DFT results

Calculations on the band of the antisymmetric deformation of CH3 bonded to O (4 modes per cell) at the reacting site after the step O-H* + SiPh(OMe)3 → O-SiPh(OMe)2* + MeOH on α-cristobalite SiO2(101) surface with 4.9 single silanol groups per nm² (1.6 nm² supercell) with GGA-PBEsol (remark: not checked against measurements; the product may have lower forms) yield an IR band intensity per simulation cell (electric field along the surface normal) of 2.3 km/mol.
Calculations on the band of the bend of SiH bonded to three Si (mixed with the bend of SiH bonded to Ge and two Si; 4 modes per cell) at the reacting site after the step Cl* + H* → HCl(g) (at two bonded surface atoms (Si-Cl and Ge-H)) on Si(110) slab with H atoms on the remaining surface sites (1.3 nm² supercell) with GGA-PBEsol (remark: not checked against measurements; the product may have lower forms; rough, from few k-points) yield a per-cell infrared absorption intensity summed over x and y in the surface plane of 1200 km/mol.